Computed values

formula & space group & system & functional & remark & result & lab value \\
\hline
Ag$_5$Cu$_4$ & Fmmm & (010) slab, 4.0 Å thick layer & HSE06 & - & calculated energy band gap 0.00 eV & - \\
Ge$_2$PS$_3$Sc$_6$ & P$\bar{1}$ & selenium substituting for sulfur (site 1 of 2), site fraction 1/9 & r2SCAN+rVV10 & - & ΔE$_{sub}$ 0.61 eV & - \\
Cd5HgSe3Te3 & P3m1 & neutral Te vacancy (site 3 of 3), 36-atom cell & HSE06 & - & calculated maximum gap around the Fermi energy 0.785 eV; calculated energy of the lowest unoccupied state relative to the highest occupied state 0.785 eV & - \\
B$_4$Co$_2$FeNi & Pm & chromium substituting for iron, site fraction 1/4 & HSE06 & - & average DOS within approximately ±0.4 eV of the Fermi level 0.141 states/eV per atom & - \\
InS & Pnnm & - & r2SCAN+rVV10+SOC & - & calculated maximum gap around the Fermi energy 1.431 eV; calculated energy of the lowest unoccupied state relative to the highest occupied state 1.431 eV & band gap 2.07 eV (orthorhombic, 4.2 K) \\
PbO & P212121 & Bi substituting for Pb (site 2 of 2), 1 in 16 & r2SCAN & - & a-axis lattice constant 5.308 angstrom; unit-cell edge length b 5.512 angstrom; c-axis lattice parameter 10.72 angstrom; average nearest-neighbor distance at the 3-coordinate dopant site 2.138 angstrom; relative variation of the volume per atom -1.030 % & - \\
In2SnBr2I2 & C2/m & (010) surface, 10.8 Å film & PBEsol & - & valence band maximum below the vacuum level 4.90 eV & - \\
TiMnO4 & Cccm & neutral Ti vacancy, 36-atom cell, from the pure elements & r2SCAN & - & formation energy 14.29 eV & - \\
Mg$_2$Ni$_2$Sc$_3$ & - & (110) film, thickness ≈ 11 Å, indices referred to the ordered cell & HSE06 & - & total magnetic moment per atom 0.12 Bohr magnetons per atom & - \\
AlFeMnRu & R3m & neutral ruthenium-on-manganese antisite defect, supercell size: 32 atoms, reference: pure elements & MACE-MPA-0 (machine-learned potential) & - & formation energy 1.18 eV & - \\
Cu$_2$HfSe$_3$ & P$\bar{1}$ & iodine substituting for selenium (next to 3 Cu and 3 Hf), site fraction 1/12 & r2SCAN+rVV10 & - & ΔE$_{sub}$ 1.65 eV & - \\
HfTa2MoC4 & C2/m & - & PET-OMAD-S (machine-learned potential) & - & mean atomic volume 11.0 Å3/atom & - \\
TaBSe & R-3m & - & r2SCAN & doubtful: it includes the strain energy of another functional's geometry & enthalpy of formation -0.87 eV/atom & - \\
BiCsLiTl & R3m & neutral bismuth interstitial, supercell size: 32 atoms, reference: pure elements & PET-OMat-S+D3(BJ) (machine-learned potential) & - & formation energy 0.67 eV & - \\
Al$_5$N$_4$P & I$\bar{4}$m2 & neutral phosphorus vacancy, 50 atoms per supercell & r2SCAN & - & average DOS within approximately ±0.4 eV of the Fermi level 0.121 states/eV per atom & - \\
WPt2 & Immm & Ca substituting for Pt, 5.56% Ca & PBEsol & - & average DOS within approximately ±0.4 eV of the Fermi level 0.581 states/eV per atom & - \\